ZrTaW2Si8 (space group C222, No. 21), -3% uniaxial strain along [100] / PBE+SOC / average DOS within approximately ±0.4 eV of the Fermi level: 0.378 states/eV per atom
RuSe2 (space group Pa-3) / HSE06 hybrid DFT / computed band gap: 1.12 eV; vs experiment: band gap 0.9 eV
cubic CsPbF3 (space group Pm-3m, No. 221), +2% biaxial strain in the (001) plane / WC (remark: without LO-TO splitting) / highest phonon wavenumber at q = 0 (without LO–TO splitting): 222 cm⁻¹
Ti3Bi (space group P6_3/mmc, No. 194), -1% biaxial strain in the (0001) plane / GGA-PBE / lattice strain Δd/d_0 of the (0001) planes: 0.823 %
rock-salt LiCl / GGA-PBE / computed smallest direct gap: 6.260 eV; vs experiment: band gap 9.5 eV (rock-salt, approximate)
Sr2TiTaO6 (space group P4/mmm, No. 123) / CHGNet 0.3.0 (machine-learned potential) / mean atomic volume: 13.0 A^3/atom
CdSnSSe (space group P4/mmm), at 2 GPa / DFT-LDA / mean atomic volume: 21.9 A^3/atom
NaNbS3 (space group R3c) / mBJ / computed band gap: 1.04 eV